1. reaction RhH(CO)2(g) + e⁻ → RhH(CO)(g) + CO⁺(g) + 2e⁻: r²SCAN-D4//ωB97X-D3(BJ) (remark: not checked against measurements) thermochemical threshold at 0 K 15.71 eV
2. the gas-phase dissociative electron attachment e⁻ + SiH2(iBu) → SiH(iBu) + H⁻: CCSD(T)//ωB97X-D3(BJ) (remark: not checked against measurements) thermochemical threshold at 0 K 2.13 eV
3. the gas-phase ion-pair formation e⁻ + Si(nPr)Cl2 → Si(nPr)Cl⁺ + Cl⁻ + e⁻: ωB97M-V//ωB97X-D3(BJ) (remark: not checked against measurements) thermochemical threshold at 0 K 7.89 eV
4. SiHClBr + I⁺ + 2e⁻ channel in the electron ionization of gas-phase SiHClBrI: PBE0-D3(BJ)//ωB97X-D3(BJ) (remark: not checked against measurements) thermochemical threshold at 0 K 13.43 eV
5. the gas-phase dissociative electron attachment e⁻ + CF3CH2CH3 → CF3CH2⁻ + CH3, parent molecule: 1,1,1-trifluoropropane: ωB97M-V//ωB97X-D3(BJ) (remark: not checked against measurements) thermochemical threshold at 0 K 2.52 eV
6. gas-phase DEA pathway from TaO2(OH) to the fragment anion OH⁻ and its neutral counterpart TaO2: PBE0-D3(BJ)//ωB97X-D3(BJ) (remark: not checked against measurements) thermochemical threshold at 0 K 3.22 eV
7. gas-phase dissociative electron attachment e⁻ + BHMe → BMe + H⁻: CCSD(T)//ωB97X-D3(BJ) (remark: not checked against measurements) thermochemical threshold at 0 K 2.32 eV
8. the gas-phase dissociative electron attachment e⁻ + TaCl3(NEtMe) → TaCl3⁻ + NEtMe: B2GP-PLYP-D3(BJ)//ωB97X-D3(BJ) (remark: not checked against measurements; a ground state's spin is unsure) thermochemical threshold at 0 K 2.75 eV
9. gas-phase dissociative electron attachment e⁻ + HfMe(NMe2)2 → Hf(NMe2)2 + CH3⁻: ωB97M-V//ωB97X-D3(BJ) (remark: not checked against measurements) thermochemical threshold at 0 K 2.86 eV
10. Co(CO)3 + F⁺ + 2e⁻ channel in the electron ionization of gas-phase CoF(CO)3: ωB97M-V//ωB97X-D3(BJ) (remark: not checked against measurements; a ground state's spin is unsure) thermochemical threshold at 0 K 21.77 eV
11. gas-phase dissociative electron attachment e⁻ + ZrF(NMe2)2 → ZrF(NMe2) + NMe2⁻: ωB97M-V//ωB97X-D3(BJ) (remark: not checked against measurements; a ground state's spin is unsure) thermochemical threshold at 0 K 3.60 eV
12. gas-phase dissociative electron attachment e⁻ + RhMe → Rh⁻ + CH3: r²SCAN-D4//ωB97X-D3(BJ) (remark: not checked against measurements; a ground state's spin is unsure; an atom's spin-orbit lowering may be too small) thermochemical threshold at 0 K 1.31 eV
13. gas-phase dissociative electron attachment e⁻ + W(iPr)Cl5 → WCl5 + iPr⁻: ωB97M-V//ωB97X-D3(BJ) (remark: not checked against measurements) thermochemical threshold at 0 K 0.98 eV
14. reaction La(NH2)(g) + e⁻ → La⁻(g) + NH2(g): ωB97M-V//ωB97X-D3(BJ) (remark: not checked against measurements; an atom's spin-orbit lowering may be too small) thermochemical threshold at 0 K 3.85 eV
15. Cl atom elimination from CoCl2(NH3) upon gas-phase electron capture to leave the CoCl(NH3)⁻ anion: CCSD(T)//ωB97X-D3(BJ) (remark: not checked against measurements; a ground state's spin is unsure) thermochemical threshold at 0 K 3.21 eV
16. gas-phase dissociative ionization e⁻ + BH2(NMe3) → BH2 + NMe3⁺ + 2 e⁻: B2GP-PLYP-D3(BJ)//ωB97X-D3(BJ) (remark: not checked against measurements) thermochemical threshold at 0 K 9.32 eV
17. gas-phase dissociative ionization e⁻ + MoCpH → MoH + Cp⁺ + 2 e⁻: B2GP-PLYP-D3(BJ)//ωB97X-D3(BJ) (remark: not checked against measurements; a ground state's spin is unsure) thermochemical threshold at 0 K 11.53 eV
18. gas-phase dissociative electron attachment e⁻ + Mo(NtBu)H → Mo(NtBu)⁻ + H: PBE0-D3(BJ)//ωB97X-D3(BJ) (remark: not checked against measurements) thermochemical threshold at 0 K 2.32 eV
19. dissociative electron capture by gaseous SOCl2 to give SOCl + Cl⁻: PBE0-D3(BJ)//ωB97X-D3(BJ) (remark: not checked against measurements) thermochemical threshold at 0 K -1.33 eV
20. the gas-phase dissociative electron attachment e⁻ + NbBr → Nb + Br⁻: r²SCAN-D4//ωB97X-D3(BJ) (remark: not checked against measurements) thermochemical threshold at 0 K 0.59 eV
21. gas-phase dissociative ionization e⁻ + SiEt(OMe) → SiEt + OCH3⁺ (rearranged) + 2 e⁻: PBE0-D3(BJ)//ωB97X-D3(BJ) (remark: not checked against measurements) thermochemical threshold at 0 K 11.81 eV
22. gas-phase dissociative ionization e⁻ + Si(nPr)Cl2 → Si(nPr)Cl⁺ + Cl + 2 e⁻: ωB97M-V//ωB97X-D3(BJ) (remark: not checked against measurements) thermochemical threshold at 0 K 11.47 eV
23. gas-phase ion-pair dissociation e⁻ + MoOCl2 → MoCl2⁺ + O⁻ + e⁻: ωB97M-V//ωB97X-D3(BJ) (remark: not checked against measurements) thermochemical threshold at 0 K 13.74 eV
24. gas-phase dissociative electron attachment e⁻ + ZnEt2(NH3) → ZnEt(NH3) + C2H5⁻: B2GP-PLYP-D3(BJ)//ωB97X-D3(BJ) (remark: not checked against measurements) thermochemical threshold at 0 K 3.17 eV